Calculated properties

Formula & System & Functional & Remark & Cation layer 1–2 spacing change vs. bulk (layer 1 at surface, avg. of both sides) [%] & Cation layer 2–3 spacing change vs. bulk (layer 1 at surface, avg. of both sides) [%] \\
\hline
free-standing 4-cation-layer (0001) slab of hexagonal P-3m1 La$_{2}$O$_{3}$ & each face with 3 O swapped for NH per 53 Å² cell, 2 × 2 lateral supercell, indexing cell 3.9 × 3.9 × 6.1 Å & r2SCAN+rVV10 & not checked against measurements & 1.1 & 0.2 \\